Calculated properties

cadmium pyroborate in P1̄, No. 2 by r²SCAN => computed Eg 3.17 eV
sodium cyanate in R3m, No. 160 by r²SCAN => computed Eg 4.99 eV